Compound, Space group, Theory, Re εr at 633 nm wavelength, Imaginary part of the dielectric function at 633 nm
TiPd9Zn2, P4/mmm, r2SCAN, -9.0, 38